Computed values

We ran DFT-r2SCAN on RhSn₃ [#64] and found that its distance between the nearest rhodium and tin atoms is 2.75 Å.

When MnCr2Te4 [Fdd2] is calculated with DFT-r2SCAN, the distance between the nearest chromium and tellurium atoms is 2.74 Å and the distance between the nearest manganese and tellurium atoms is 2.76 Å.

When CaS₂ [#140] is calculated with DFT-r2SCAN, the nearest-neighbour spacing d(S–S) is 2.10 Å and the distance between the nearest calcium and sulfur atoms is 2.95 Å.

When Rh₉Ir₂Pd [#123] is calculated with DFT-r2SCAN, the distance between the nearest rhodium and iridium atoms is 2.65 Å, the nearest-neighbour spacing d(Rh–Rh) is 2.68 Å and the distance between the nearest rhodium and palladium atoms is 2.70 Å.